- C6H8B2Te4 (P-1): rVV10 electron effective mass 1.16 electron masses
- MgGaSiN3 (Cc), biaxially strained by +2% in the (001) plane, cell otherwise fixed: PBEsol electron effective mass 0.29 electron masses
- MgHgS2 (P3m1), pressurized to 2 GPa: LDA electron effective mass 0.10 electron masses
- BaSi7P10 (P1), (001) biaxial strain, ε = +1.6%: r2SCAN (remark: doubtful) electron effective mass 0.37 electron masses
- Ba6MoWO12 (R-3), (10-10) biaxial strain, ε = +1%: PBEsol (remark: doubtful) electron effective mass 1.59 electron masses
- C22H10Cl4N2 (P-1), pressurized to 4 GPa: r2SCAN+D3(BJ) electron effective mass 1.18 electron masses
- Al5PAs2Sb2 (I-4m2): PBEsol electron effective mass 0.17 electron masses
- BaSr2CdTe4 (P2/m): WC (remark: doubtful) electron effective mass 0.11 electron masses
- C4H10N2S4 (P21/c): r2SCAN+D3(BJ) electron effective mass 1.33 electron masses
- C10H14MgN4O8 (P-1), pressurized to 1 GPa: r2SCAN+rVV10 (remark: doubtful) electron effective mass 2.46 electron masses
- AlGa3O6 (R3), (0001) biaxial strain, ε = +3%: LDA electron effective mass 0.25 electron masses
- LiNaAl2Se4 (I-42m), at the lattice parameters of LiAgAl2Se4: PBEsol electron effective mass 0.22 electron masses